formula & case & method & remark & E_B(Zn 2p) − ⟨E_B(Zn 2p, defect-free film)⟩ [eV] \\
\hline
amorphous InGaZnO4 & Zn atom (neighbours O at 1.93, 1.98, 2.07 and 2.14 Å; nearest metal Ga at 3.06 Å; 2.06 Å from the defect) at an O vacancy (charge +2; the missing O was bonded to 1 Ga and 3 Zn; nearest metals Zn at 2.1 Å, Zn at 2.1 Å, Ga at 2.1 Å, Zn at 2.3 Å and Ga at 3.1 Å) & HSE06 ΔSCF on r²SCAN geometries & not checked against measurements; a learned potential made the glass; without the cell's charged background, about 0.2 eV higher per unit of positive charge & 0.96 \\